First-principles data

Within PBEsol, AgCo in R3̄m is found to have a N(E) within ~0.2 eV of EF of 1.088 states/eV per atom, a spin polarisation in the vicinity of the Fermi level of -74.26 %, a largest local magnetic moment (spin contribution) of 1.821 μB, a Drude ħω_p (rms average over x, y and z) of 6.922 eV, a ħω_p,ab of 7.095 eV and a c-axis Drude plasma frequency of 6.563 eV.
RhCuAl₂ in P4/mmm (+2% (001) biaxial strain, out-of-plane dimension fixed) was studied in WC, where its N(E) within ~0.2 eV of EF equals 0.338 states/eV per atom and its avg. Fermi velocity vF equals 6.539 10⁵ m/s.
SrNbO3 in Imma was studied in PBE, where its N(E) within ~0.2 eV of EF equals 0.263 states/eV per atom.
Within r2SCAN, ScNiO₃ in P4mm (at p = 6 GPa) is found to have a N(E) within ~0.2 eV of EF of 0.260 states/eV per atom.
Sc₂CoSiN₄ in P6̄m2 was studied in PBE (remark: doubtful), where its N(E) within ~0.2 eV of EF equals 0.720 states/eV per atom and its spin polarisation in the vicinity of the Fermi level equals -15.91 %.
MoPBr in P6̄m2 (at p = 1.5 GPa) was studied in r2SCAN+rVV10, where its N(E) within ~0.2 eV of EF equals 0.855 states/eV per atom.
Within PBE, WNbS₄ in P6̄m2 is found to have a N(E) within ~0.2 eV of EF of 0.414 states/eV per atom.
Within PBE+D2, V₂O₅ (vanadium pentoxide) in I4/mmm (at p = 8 GPa) is found to have a N(E) within ~0.2 eV of EF of 0.274 states/eV per atom.
Pd₄AuAgSn₄ in Pm was studied in WC, where its N(E) within ~0.2 eV of EF equals 0.338 states/eV per atom.
Within LDA, Y2FeCo3B4 in C222 (+3.6% uniaxial strain along [001]) is found to have a N(E) within ~0.2 eV of EF of 0.397 states/eV per atom.
bcc copper was studied in PBE+D3(BJ), where its N(E) within ~0.2 eV of EF equals 0.303 states/eV per atom, its avg. Fermi velocity vF equals 10.95 10⁵ m/s and its structural energy difference ΔE relative to the fcc phase equals 34.11 meV/atom.
MgCu6Zn in P4/mmm was studied in LDA (VWN), where its N(E) within ~0.2 eV of EF equals 0.290 states/eV per atom.